{"formula": "In3Ga2AlP6", "sg": "C2", "xc": "AM05", "electron band mass [m0]": 0.11}
{"formula": "VOF3", "sg": "Pnc2", "case": "biaxially strained by -1.5% in the (100) plane", "xc": "GGA-PBE", "remark": "doubtful", "electron band mass [m0]": 5.19}
{"formula": "YScAl2O6", "sg": "P-3m1", "xc": "revTPSS", "electron band mass [m0]": 0.40}
{"formula": "Li4Cl3Br", "sg": "C2/m", "case": "biaxially strained by -1.2% in the (010) plane", "xc": "GGA-PBEsol", "electron band mass [m0]": 0.45}